| Compound | Space group | System | Theory | Remark | Result |
|---|---|---|---|---|---|
| post-perovskite MgGeO₃ | - | +1% biaxial strain in the (010) plane | rMS-RPBEl | - | energy relative to the unstrained cell 1.487 meV/atom; mean in-plane stress, positive in tension 3.852 GPa |
| Y₂PdZnAl₄ | Amm2 | - | r2SCAN | - | density of states within about 0.2 eV of the Fermi level 0.325 states/eV per atom |
| InGa3Al3As7 | R3m | - | PBEsol | - | volume 23.5 Å³/atom |
| Sr₂Mn₂OSe₂F₂ | I4/mmm | at 12 GPa | r2SCAN-L | - | spin polarisation near the Fermi level 49.02 %; largest spin moment on one atom 4.281 μB |
| SrAgSb | P-6m2 | - | PBEsol | - | density of states within about 0.2 eV of the Fermi level 0.230 states/eV per atom; mean Fermi velocity 3.905 10⁵ m/s; shear modulus (Hill average) 26.11 GPa; Young's modulus (Hill average) 66.46 GPa; elastic constant C11 114.8 GPa; elastic constant C12 52.73 GPa |
| Be₂Al₂Si₂P₅N | P1 | -3.6% uniaxial strain along [100] | SevenNet-l3i5 (machine-learned potential) | - | volume 15.7 Å³/atom |
| Hf₃SSe₄Te | P3m1 | -0.5% uniaxial strain along [11-20] | r2SCAN+D3(BJ) | - | lowest optical phonon at the zone centre (negative if imaginary) 17.33 cm⁻¹ |
| half-Heusler LuNiSb | F-43m | at 2 GPa | PET-OMAD-S (machine-learned potential) | without LO-TO splitting | highest zone-center phonon 190 cm-1 |
| Ta₃NbAs₄S₄ | Pm | - | MACE-MPA-0 (machine-learned potential) | - | shear modulus (Hill average) 44.50 GPa; Young's modulus (Hill average) 118.6 GPa; Poisson's ratio (Hill average) 0.333; longitudinal speed of sound in a polycrystal 4.626 km/s; transverse speed of sound in a polycrystal 2.317 km/s; elastic Debye temperature 296.6 K |
| InBi₂AsTa₄O₁₆ | P1 | - | r2SCAN | - | formation energy -2.42 eV/atom |
| AgGaSTe | Cc | - | OFR2 | - | volume 25.1 Å³/atom |
| In₃Ga₂P₂Sb₃ | C2 | +0.8% biaxial strain in the (010) plane | r2SCAN | - | longest distance from Sb to its first shell of neighbours 2.836 Å; strain normal to the (010) plane -0.792 % |
| rhombohedral Al4C3 | R-3m | +1.5% biaxial strain in the (11-20) plane, other dimensions held | PBEsol | - | energy relative to the unstrained cell 6.051 meV/atom; mean in-plane stress, positive in tension 5.689 GPa |
| SrZnOS | P6₃mc | - | r2SCAN | - | mean lattice thermal conductivity at 300 K 5.665 W/(m K); lattice thermal conductivity across the c axis at 300 K 6.091 W/(m K); lattice thermal conductivity along the c axis at 300 K 4.811 W/(m K); mean lattice thermal conductivity at 300 K with a single isotope of each element 5.767 W/(m K) |
| 3R-NbS2 | R3m | - | LDA | - | volume 18.0 Å³/atom |
| MgP₂ | I4₁22 | - | LDA | - | volume 20.6 Å³/atom |